Calculated properties

hexagonal TaN in P6_3/mmc was studied in SevenNet-l3i5 (machine-learned potential), where its formation energy equals -1.1 eV/atom. As measured, TaN (phase not stated) has a formation enthalpy of -58.2 kcal/mol (298 K).